{"compound": "aqueous [Fe(C2H6O7P2)(H2O)4] complex", "system": "octahedral, quintet, ligand bound by 2 phosphoryl O, protonated at alcohol O and phosphoryl O ×2; ligand, in any protonation state: 1-hydroxyethane-1,1-diphosphonate", "method": "B3LYP-D4/C-PCM with 12 explicit outer waters", "Fe–O(ligand phosphoryl) bond distance (mean) [angstrom]": 2.132, "mean iron–oxygen distance for inner-sphere water ligands [angstrom]": 2.196, "total number of HBs donated to the outer solvating waters": 5, "no. of H-bonds accepted from outer H₂O": 6}